First-principles data

compound; system; functional; r_min(Zr–Te), charge state q = +1 [Å]; Zr displacement from the ideal lattice site, charge state +1 [Å]
rhombohedral dibismuth tritelluride; Zr atom occupying a Bi lattice site (Zr(Bi)); DD-RSH-CAM; 2.90; 0.23